First-principles data

## Cs2GeCl4 (Pnma), (001) surface
r2SCAN+rVV10 results
ionization potential (IP): 5.18 eV

## monoclinic Ir₄Zr₂Li₃Te₁₂ (P2/m)
r2SCAN+D4 results
modulus of elasticity in shear: 19 GPa
E-modulus: 49 GPa